Computed values

## adsorbed copper cluster of 5 atoms on clean monoclinic WO3(001), lowest-energy flat-lying configuration
r²SCAN+rVV10 results
remark: the flat form isn't level
shortest Cu-Cu distance within the cluster: 2.30 Å
shortest distance to a surface O atom: 1.84 Å
net Bader charge on the cluster: 2.20 e
net Hirshfeld spin moment on the cluster: 0.0 μB
adhesion energy against the free cluster frozen in this shape (positive if bound): 6.25 eV